First-principles data

r²SCAN+D3(BJ) run on C₃BrN (space group P2₁/m, No. 11), P = 4 GPa (remark: doubtful) finished: hole eff. mass (directional harmonic avg.) = 1.002 m0
r2SCAN run on ramsdellite titania (space group Pnma, No. 62), uniaxial [010] strain of +3% finished: hole eff. mass (directional harmonic avg.) = 1.618 m0, total energy per atom referenced to zero strain = 10.60 meV/atom, uniaxial stress σ (positive in tension) = 9.770 GPa; vs experimental value: unstrained TiO2 (anatase, I41/amd): hole mass = 0.8 m_e
PBEsol run on In₃ScO₆ (space group R-3, No. 148), [11-20]–[0001] shear strain: +1.8% (remark: doubtful) finished: hole eff. mass (directional harmonic avg.) = 2.108 m0
mBJ run on Cd2ZnSSe2 (space group Cmc21), -1.2% uniaxial strain along [100] finished: hole eff. mass (directional harmonic avg.) = 0.516 m0
r2SCAN run on La₃Au₃Sb₄ (space group I-43d, No. 220) finished: hole eff. mass (directional harmonic avg.) = 0.606 m0
LDA run on 8H-silicon carbide, biaxially strained by -2.4% in the (11-20) plane finished: hole eff. mass (directional harmonic avg.) = 0.605 m0, total energy per atom referenced to zero strain = 21.22 meV/atom, average of the two in-plane principal stresses (tension taken as positive) = -14.20 GPa; vs experimental value: unstrained SiC (6H, P63mc): hole mass = 1 m_e
mBEEF run on RbAgHgS₂ (space group I-4m2, No. 119) (remark: doubtful) finished: hole eff. mass (directional harmonic avg.) = 1.946 m0
rSCAN run on InBiSe₂ (space group R3m, No. 160), uniaxial [1-100] strain of +1.5% finished: hole eff. mass (directional harmonic avg.) = 0.234 m0
HSE06 run on K₂MoOCl₅ (potassium oxopentachloromolybdate(V)) (space group I4mm, No. 107) finished: hole eff. mass (directional harmonic avg.) = 2.076 m0, maximum site-projected spin moment = 0.906 μB
PBEsol run on BaMgAsH (space group P4/nmm) finished: hole eff. mass (directional harmonic avg.) = 0.400 m0, polycrystalline shear modulus in the Voigt-Reuss-Hill approximation = 26.05 GPa, E_Hill = 63.79 GPa, second-order elastic constant C11 = 96.05 GPa, second-order elastic constant C12 = 14.93 GPa
rVV10 run on C11H15CuCl2N2O2 (space group P1) (remark: doubtful: the cell isn't fully relaxed) finished: hole eff. mass (directional harmonic avg.) = 3.327 m0
PBEsol+D3(BJ) run on Cs₂MgSi (space group Cmcm, No. 63) (remark: doubtful: the gap is so narrow that the bands may be inverted) finished: hole eff. mass (directional harmonic avg.) = 0.741 m0
AM05 run on chalcopyrite CuBSe₂ (space group I-42d, No. 122), P = 12 GPa finished: hole eff. mass (directional harmonic avg.) = 0.343 m0
PBEsol run on CdHgGe₂P₃As (space group P1, No. 1), same cell size and shape as ZnHgGe₂P₃As finished: hole eff. mass (directional harmonic avg.) = 0.107 m0
PBEsol+D3(BJ) run on MgZn₂SeTe₂ (space group P3m1, No. 156) finished: hole eff. mass (directional harmonic avg.) = 0.247 m0
r2SCAN run on SnSi₂O₆ (space group C222, No. 21), same cell size and shape as Si₂GeO₆ (remark: doubtful) finished: hole eff. mass (directional harmonic avg.) = 2.050 m0
rev-vdW-DF2 run on InGeS3 (space group C2/m) (remark: doubtful) finished: hole eff. mass (directional harmonic avg.) = 0.685 m0
PBEsol run on Na₄MgSi₂Se₆ (space group C2, No. 5) (remark: doubtful) finished: hole eff. mass (directional harmonic avg.) = 1.159 m0
r2SCAN run on MgMn₄SeTe₄ (space group R3m, No. 160) finished: hole eff. mass (directional harmonic avg.) = 0.316 m0, maximum site-projected spin moment = 4.503 μB
r²SCAN+D3(BJ) run on C₁₀H₁₆N₂Se₂ (space group P-1, No. 2), P = 1 GPa finished: hole eff. mass (directional harmonic avg.) = 2.006 m0
LDA run on Na₂MnS₂ (space group Ibam, No. 72) (remark: not the ground state) finished: hole eff. mass (directional harmonic avg.) = 0.631 m0, maximum site-projected spin moment = 4.520 μB
r2SCAN run on Mg2CuAlTe4 (space group I-42m) finished: hole eff. mass (directional harmonic avg.) = 0.561 m0, polycrystalline shear modulus in the Voigt-Reuss-Hill approximation = 18.15 GPa, E_Hill = 48.00 GPa, second-order elastic constant C11 = 59.35 GPa, second-order elastic constant C12 = 36.99 GPa
rMS-RPBEl run on Y₆MoO₁₂ (space group R-3, No. 148) finished: hole eff. mass (directional harmonic avg.) = 2.208 m0
PBEsol run on Sr₂TeSe₂ (space group I4/mmm, No. 139), P = 2 GPa finished: hole eff. mass (directional harmonic avg.) = 0.470 m0